Calculated properties

r²SCAN with semicore states gives an O atom (bonded to 3 In at 2.10 to 2.14 Å) in amorphous InGaZnO4 (cooled at 3 K/ps) (defect-free, quenched sample 4) (remark: such values missed their lab check; a learned potential made the glass) a NQCC C_Q for ¹⁷O of 4.22 MHz.